Computed values

DFT-r2SCAN run on Ti segregated at the fcc Rh Σ5 (210)[001] symmetric tilt GB, substituting for Rh, 6.19 solute atoms per nm² finished: nearest-neighbour Ti–Rh spacing (minimum) = 2.55 Å, Ti solute Bader net charge = 1.54 e, segregation-induced normal expansion of the grain boundary, relative to the undecorated boundary = 0.01 Å